Simulation summary

1. Ruddlesden-Popper Sr5Ti4O13 with 1 Ba for Sr in 2 formula units, stress-free, space group P1, the ideal Ruddlesden-Popper cell's axes a ≤ b: DFT (PBEsol) (remark: the same calculation in r2SCAN+rVV10 missed its lab check; functionals disagree on whether it's polar; the cell is polar, so this may be a frozen ferroelectric's response) frequency of the a-polarised soft phonon 50 1/cm, frequency of the soft mode polarized along b 50 1/cm, ω$_{soft}$ (E ∥ c) 167 1/cm, soft-mode dielectric strength normalised to the sum over all polar phonons (E ∥ a) 0.47, soft-mode dielectric strength normalised to the sum over all polar phonons (E ∥ b) 0.33, soft-mode dielectric strength normalised to the sum over all polar phonons (E ∥ c) 0.14